Computed values

pair of neutral Al and Cu atoms in vacuum, lowest-energy electronic solution found, classical scattering integral over the repulsive part of the pair potential, energy as ECM by scalar-relativistic MP2 (remark: not checked against measurements) => momentum-transfer cross section (at 100 eV) 2.85 Å², momentum-transfer cross section (at 300 eV) 1.73 Å², momentum-transfer cross section (at 1000 eV) 0.844 Å², momentum-transfer cross section (at 3000 eV) 0.389 Å²
an isolated pair of neutral Ne and Ru atoms, lowest electronic state found, classical scattering by the repulsive part of the potential, by centre-of-mass energy by scalar-relativistic CCSD(T) (remark: not checked against measurements) => momentum-transfer cross section (at 100 eV) 3.12 Å², momentum-transfer cross section (at 300 eV) 1.80 Å², momentum-transfer cross section (at 1000 eV) 0.914 Å², momentum-transfer cross section (at 3000 eV) 0.430 Å²
pair of neutral Ru and Au atoms in vacuum, lowest-energy electronic solution found, classical scattering integral over the repulsive part of the pair potential, energy as ECM by scalar-relativistic PBE0 (remark: not checked against measurements) => momentum-transfer cross section (at 100 eV) 5.21 Å², momentum-transfer cross section (at 300 eV) 3.44 Å², momentum-transfer cross section (at 1000 eV) 2.04 Å², momentum-transfer cross section (at 3000 eV) 1.15 Å²
pair of neutral Ga and Rh atoms in vacuum, lowest-energy electronic solution found, classical scattering integral over the repulsive part of the pair potential, energy as ECM by scalar-relativistic MP2 (remark: not checked against measurements; far from CCSD(T), as second order isn't enough) => momentum-transfer cross section (at 100 eV) 4.22 Å², momentum-transfer cross section (at 300 eV) 2.70 Å²